{"formula": "Si4H8N2S2", "sg": "No. 15", "case": "-3% biaxial strain parallel to (100)", "xc": "GLLB-SC", "conduction-band effective mass [m_0]": 1.90}
{"formula": "In3Ag2Co2Sb3", "sg": "No. 156", "case": "under uniaxial strain of -2.4% in the [1-100] direction", "xc": "HSEsol+SOC", "calculated energy band gap [eV]": 0.00}
{"formula": "ordered Rb0.4Na0.6Br", "sg": "No. 12", "xc": "mTASK", "conduction-band effective mass [m_0]": 0.42}
{"formula": "Co4PdPt3", "sg": "No. 8", "case": "strained +1.5% in shear between [100] and [010]", "xc": "DFT (PBEsol)", "mean NN distance [Å]": 2.466, "minimum distance from Pt to its nearest neighbors [Å]": 2.574, "longest Pt bond length in the first coordination shell [Å]": 2.885}
{"formula": "NbPtTe4", "sg": "No. 10", "xc": "DFT (PBEsol)", "remark": "doubtful: it includes the strain energy of another functional's geometry", "formation enthalpy [eV atom⁻¹]": -0.34}
{"formula": "ScTiNi4Al2", "sg": "No. 187", "xc": "r2SCAN meta-GGA", "density [g/cm³]": 5.772, "mean NN distance [Å]": 2.462, "lattice parameter along the a axis [Å]": 4.027, "unit-cell edge length c [Å]": 7.814, "mean bond length between the Ti site and its 8 nearest neighbours [Å]": 2.600}
{"formula": "RuIr", "sg": "No. 164", "case": "(0001) plane strained biaxially by -3%, remaining dimensions unchanged", "xc": "WC", "remark": "doubtful: the average over energy may be far from the value at the Fermi level itself, and can even change the other way", "near-Fermi-level density of states (DOS, window half-width ≈ 0.2 eV) [states/eV per atom]": 0.845}
{"formula": "PdCo3GeSi3", "sg": "R3", "xc": "PET-OMat-S (machine-learned potential)", "elastic stiffness constant C44 [GPa]": 70.10, "Poisson's ratio (Hill)": 0.325, "longitudinal wave velocity of the polycrystalline aggregate [km s⁻¹]": 6.069, "transverse elastic wave velocity in the polycrystal [km s⁻¹]": 3.090, "θD from elastic constants [K]": 449.0}
{"formula": "MgZnSSe", "sg": "R3m", "xc": "r2SCAN meta-GGA", "average volume per atom [Å3/atom]": 22.8}
{"formula": "PdTe2Br6", "sg": "No. 2", "case": "P = 6 GPa", "xc": "r2SCAN+D3(BJ)", "calculated min. direct gap [eV]": 1.191}
{"formula": "La2SnBr2", "sg": "R-3m", "xc": "rVV10", "formation enthalpy [eV atom⁻¹]": -1.58}
{"formula": "Zr2NiGeSi", "sg": "C2/m", "case": "+1.2% biaxial strain in the (001) plane", "xc": "DFT (PBEsol)", "average volume per atom [Å3/atom]": 16.3}